According to r2SCAN+rVV10, CNS₂Sc in P2₁/m has a D_calc of 2.25 g/cm3 and a cohesive energy of 5.52 eV atom⁻¹.

According to r2SCAN meta-GGA, L12 MnNi3 in Pm-3m has a D_calc of 8.59 g/cm3, an energy above the convex hull of competing phases of -33 meV/atom, a cohesive energy of 4.50 eV atom⁻¹ and an electronic density of states at the Fermi level N(E_F) of 0.44 per eV per atom.

According to r2SCAN+rVV10, C₃ClSY₃ in C2/m has a D_calc of 4.30 g/cm3, an energy above the convex hull of competing phases of 9 meV/atom, a cohesive energy of 6.43 eV atom⁻¹ and an electronic density of states at the Fermi level N(E_F) of 0.24 per eV per atom.

At the r2SCAN meta-GGA level, P₇Zr₈ in P4₃32 (ISPIN = 1) shows a D_calc of 5.39 g/cm3, a cohesive energy of 6.06 eV atom⁻¹ and an electronic density of states at the Fermi level N(E_F) of 0.494 per eV per atom.

At the DFT (PBEsol) level, CaOsB in P4/nmm shows a D_calc of 6.33 g/cm3 and an electronic density of states at the Fermi level N(E_F) of 0.70 per eV per atom.

At the optB86b-vdW level, CaGaBr3 in R3c shows a D_calc of 3.55 g/cm3.

At the r2SCAN meta-GGA level, B₂NTi₂ in P-6m2 shows a D_calc of 4.89 g/cm3, an energy above the convex hull of competing phases of 66 meV/atom, a cohesive energy of 6.69 eV atom⁻¹ and an electronic density of states at the Fermi level N(E_F) of 0.23 per eV per atom.

According to r2SCAN+rVV10, Cl₅CuLi₄ in R3m has a D_calc of 2.26 g/cm3, an energy above the convex hull of competing phases of 32 meV/atom and a cohesive energy of 3.51 eV atom⁻¹.

At the r2SCAN meta-GGA level, AgF₅Mg in C2/c shows a D_calc of 4.04 g/cm3, an energy above the convex hull of competing phases of 19 meV/atom and a cohesive energy of 3.57 eV atom⁻¹.

According to r2SCAN meta-GGA, double perovskite Ba₂O₆SbY has a D_calc of 6.44 g/cm3, an energy above the convex hull of competing phases of -110 meV/atom and a cohesive energy of 5.73 eV atom⁻¹.

According to r2SCAN+rVV10, FOPbTl in Pmc2₁ has a D_calc of 9.25 g/cm3, an energy above the convex hull of competing phases of 33 meV/atom and a cohesive energy of 3.85 eV atom⁻¹.

At the r2SCAN meta-GGA level, CdLi₂Sc in Fm-3m shows a D_calc of 3.89 g/cm3, an energy above the convex hull of competing phases of 109 meV/atom, a cohesive energy of 2.13 eV atom⁻¹ and an electronic density of states at the Fermi level N(E_F) of 0.92 per eV per atom.

In experiments on CsYCdSe3 (Cmcm), the density is 5.114 g/cm³ (orthorhombic, 153 K, calculated from X-ray cell). At the r2SCAN meta-GGA level, CsYCdSe3 in Cmcm shows a D_calc of 4.93 g/cm3, an energy above the convex hull of competing phases of -8 meV/atom and a cohesive energy of 3.86 eV atom⁻¹.

When CNb2 (P-3m1) is measured, the density is 7.85 g/cm³ (Mo2C type, x-ray). When CNb2 (hexagonal, P63/mmc) is measured, the cohesive energy is 8.1 eV per atom (atomization energy from thermochemical data at 298 K). According to r2SCAN meta-GGA, CNb₂ in P-3m1 has a D_calc of 7.75 g/cm3, an energy above the convex hull of competing phases of 11 meV/atom, a cohesive energy of 7.41 eV atom⁻¹ and an electronic density of states at the Fermi level N(E_F) of 0.27 per eV per atom.

Experimentally, H2KO4P (I-42d) has a density of 2.34 g/cm³ (single crystal, 293 K). At the r2SCAN+rVV10 level, H₂KO₄P in Fdd2 shows a D_calc of 2.40 g/cm3, an energy above the convex hull of competing phases of -25 meV/atom and a cohesive energy of 4.57 eV atom⁻¹.

According to r2SCAN+rVV10, Al₂LiTe₄Tl in I422 has a D_calc of 5.51 g/cm3, an energy above the convex hull of competing phases of 71 meV/atom and a cohesive energy of 3.30 eV atom⁻¹.

According to r2SCAN meta-GGA, AgMoO2(PO4) in C2 has a D_calc of 4.10 g/cm3, an energy above the convex hull of competing phases of 51 meV/atom and a cohesive energy of 5.08 eV atom⁻¹.

According to r2SCAN+rVV10, NbSeCl in P-3m1 has a D_calc of 5.50 g/cm3, an energy above the convex hull of competing phases of 25 meV/atom and a cohesive energy of 4.92 eV atom⁻¹.

At the r2SCAN+rVV10 level, CsHgLiS₂ in I-4m2 shows a D_calc of 5.32 g/cm3, an energy above the convex hull of competing phases of 8 meV/atom and a cohesive energy of 2.92 eV atom⁻¹.

At the r2SCAN+rVV10 level, ordered Zr₀.₅Ti₀.₅Te in P-3m1 shows a D_calc of 7.04 g/cm3, an energy above the convex hull of competing phases of 80 meV/atom, a cohesive energy of 4.85 eV atom⁻¹ and an electronic density of states at the Fermi level N(E_F) of 0.42 per eV per atom.

According to DFT (PBEsol), Mg₂Pd₃Ti in P-3m1 has a D_calc of 7.43 g/cm3 and an electronic density of states at the Fermi level N(E_F) of 0.73 per eV per atom.

According to r2SCAN+U, KNi2CoO6 in Cmcm has a D_calc of 4.03 g/cm3 and an energy above the convex hull of competing phases of -39 meV/atom.

At the r2SCAN meta-GGA level, BiO₂ in C2/c shows a D_calc of 9.34 g/cm3, an energy above the convex hull of competing phases of -1 meV/atom and a cohesive energy of 3.75 eV atom⁻¹.

According to r2SCAN+rVV10, O₅PSb in C2/c has a D_calc of 4.49 g/cm3, an energy above the convex hull of competing phases of -105 meV/atom and a cohesive energy of 4.93 eV atom⁻¹.